{"compound": "SmB₇O₁₆H₈", "space_group": "P-1", "method": "r²SCAN+rVV10", "mean atomic volume [Å^3/atom]": 8.9}
{"compound": "MoYBa₂O₆", "space_group": "P2₁/c", "method": "r²SCAN+U", "electric field gradient Vzz at Ba [×10²¹ V/m²]": 2.34, "EFG asymmetry parameter η at the Ba site": 0.22, "magnitude of the Ba quadrupole coupling constant [MHz]": 13.4, "Ba NQR frequency ν_NQR (highest line) [MHz]": 6.74, "electric field gradient Vzz at Y [×10²¹ V/m²]": 5.58, "EFG asymmetry parameter η at the Y site": 0.45}